When RbAlO2 [Fd-3m, No. 227] (biaxial ε∥ = +3%, (110) plane) is calculated with DFT-r2SCAN, the computed lowest direct bandgap is 3.726 eV.